Simulation summary

[vdW-DF3-opt1] alpha-Ti3C2Si, Sb_Si defect, 1 in every 8 substituted (remark: doubtful: it includes the strain energy of another functional's geometry): substitution energy E_sub = 0.5 eV
[GGA-PBEsol] Al1 Na1 Si1 in P4/nmm, Ga_Si defect, 1 in every 8 substituted (remark: doubtful): substitution energy E_sub = 0.1 eV
[MACE-MPA-0 (machine-learned potential)] Nb5 Se4 in I4/m, Re_Nb defect (7-fold site), 1 in every 15 substituted: substitution energy E_sub = 1.8 eV
[r2SCAN+SOC] Al16 Pt7 Ti6 in Fm-3m, Ga_Al defect (13-fold site), 1 in every 16 substituted: substitution energy E_sub = 0.6 eV
[BLYP] iron(II,III) oxide (Fe3O4) in I41/amd, Ir_Fe defect (6-fold site), 1 in every 12 substituted (remark: doubtful: it includes the strain energy of another functional's geometry): substitution energy E_sub = 1.4 eV
[DFT-LDA] Ag2 F5 Zn1 in Cc, In_Zn defect, 1 in every 4 substituted (remark: doubtful: it includes the strain energy of another functional's geometry): substitution energy E_sub = -1.9 eV
[rVV10] Hf3 S3 Se2 Te1 in P3m1, Bi_Te defect, 1 in every 4 substituted: substitution energy E_sub = 1.3 eV
[SevenNet-0 (machine-learned potential)] S3 Se1 Zn4 in Pmc21, Ga_Zn defect (site 2 of 4), 1 in every 16 substituted: substitution energy E_sub = 0.6 eV
[MACE-MPA-0 (machine-learned potential)] Sc3SiTe2 in C2/m, I substituting for Te (site 2 of 3), 1 in 12: substitution energy E_sub = 0.8 eV
[r2SCAN+rVV10] tetragonal silver indium selenide, Cr_In defect, 1 in every 8 substituted (remark: doubtful: it includes the strain energy of another functional's geometry): substitution energy E_sub = 1.0 eV
[optPBE-vdW] D019 WCo3 in P63/mmc, Si substituting for Co, 1 in 18 (remark: doubtful: it includes the strain energy of another functional's geometry): substitution energy E_sub = -0.2 eV
[MACE-MPA-0 (machine-learned potential)] Mg1 Rh1 Sc1 Zn1 in F-43m, Cu_Rh defect, 1 in every 8 substituted: substitution energy E_sub = 0.9 eV
[GGA-PBEsol] Fe1 Zr3 in Cmcm, Mn_Fe defect, 1 in every 6 substituted: substitution energy E_sub = 0.4 eV
[DFT-LDA] 6R-TaSe2 in R3m, Zr substituting for Ta (site 1 of 2), 1 in 8: substitution energy E_sub = -1.3 eV
[MACE-MPA-0 (machine-learned potential)] PbTl2OsO6 in R-3, Zn substituting for Tl, 1 in 6: substitution energy E_sub = -0.5 eV
[r2SCAN+rVV10] zinc oxalate (ZnC2O4) in P21/c, Ag_Zn defect, 1 in every 4 substituted: substitution energy E_sub = 3.6 eV
[HSE] NiSi2 in Fm-3m, Ti substituting for Si, 1 in 16 (remark: doubtful: it includes the strain energy of another functional's geometry): substitution energy E_sub = -0.6 eV
[PBEsol+D3(BJ)] Al2 Ga3 P3 Sb2 in Cm, Ge_P defect (site 2 of 2), 1 in every 9 substituted (remark: doubtful: it includes the strain energy of another functional's geometry): substitution energy E_sub = 1.3 eV
[vdW-DF-C09] Au1 Ba2 In1 O4 in P4/mmm, Tl_In defect, 1 in every 4 substituted (remark: doubtful: it includes the strain energy of another functional's geometry): substitution energy E_sub = 2.9 eV
[r2SCAN+rVV10] stibnite antimony trisulfide, C_S defect (2-fold site), 1 in every 24 substituted: substitution energy E_sub = 5.1 eV
[r2SCAN+SOC] Ir1 Nb2 Pd1 Si2 in Pmc21, As_Si defect (site 1 of 2), 1 in every 8 substituted (remark: doubtful: it includes the strain energy of another functional's geometry): substitution energy E_sub = 1.0 eV
[MACE-MPA-0 (machine-learned potential)] Cd1 S3 Te1 Zn3 in Cm, N_S defect (site 3 of 3), 1 in every 12 substituted: substitution energy E_sub = 2.6 eV
[r²SCAN] MoSi2-type Ti2Pd in I4/mmm, Y substituting for Pd, 1 in 9: substitution energy E_sub = 3.2 eV
[PET-OMat-S (machine-learned potential)] Mo3 S4 Se4 Ta1 in P1, As_Se defect (site 3 of 4), 1 in every 8 substituted (remark: doubtful: it includes the strain energy of another functional's geometry): substitution energy E_sub = 1.3 eV
[r²SCAN] Y2Pt3AuAl4 in P-4m2, Cu substituting for Pt (4-fold site), 1 in 12: substitution energy E_sub = 1.5 eV
[DFT-LDA] Cu3 Sb4 Y3 in I-43d, Bi_Sb defect, 1 in every 16 substituted (remark: doubtful: it includes the strain energy of another functional's geometry): substitution energy E_sub = 0.5 eV
[HSE] alpha-magnesium nitride, Na_Mg defect, 1 in every 24 substituted (remark: doubtful: it includes the strain energy of another functional's geometry): substitution energy E_sub = 3.7 eV
[MACE-MPA-0 (machine-learned potential)] Ni2 Si2 Zr1 in I4/mmm, Co_Ni defect, 1 in every 10 substituted: substitution energy E_sub = 0.1 eV
[GGA-PBEsol] Ga2Al2N3P in R3m, Hg substituting for Al (3-fold site), 1 in 8: substitution energy E_sub = 2.7 eV
[PET-OMAD-S (machine-learned potential)] delafossite copper aluminum oxide in R-3m, In_Cu defect, 1 in every 7 substituted: substitution energy E_sub = 0.8 eV
[GGA-PBEsol] Si4CGe3 in I-42m, N substituting for C, 1 in 8 (remark: doubtful): substitution energy E_sub = -0.6 eV
[r2SCAN+rVV10] Ga4 In4 Se7 Te1 in Pm, Pb_In defect (site 1 of 4), 1 in every 8 substituted: substitution energy E_sub = 1.5 eV